Computed values

1. Si(100)-2×1 fully covered by H-Si-Si-H dimers, one impact of a neutral 25 eV Ne atom, normal-incidence trajectory, lateral offset 1.92 Å from Si (1.2 Å below top) and 0.14 Å from Si (2.5 Å below top), T = 0 K, depths from the top host atom (positive into the slab): r2SCAN molecular dynamics (remark: one trajectory, not a mean) lattice kinetic energy of the slab at time 217.2 fs 5.99 eV, lattice kinetic energy of the slab at time 259 fs 5.55 eV